Calculations on K$_{2}$AgVSe$_{4}$ [Fddd] with DFT-PBE yield a mass density of 3.74 g/cm3, an energy relative to the most stable decomposition products of 26 meV/atom and an E$_{coh}$ of 3.36 eV per atom.

With DFT-r2SCAN, we obtain for K4NbSb3O12 [R-3m] a mass density of 4.60 g/cm3, an energy relative to the most stable decomposition products of 24 meV/atom and an E$_{coh}$ of 4.59 eV per atom.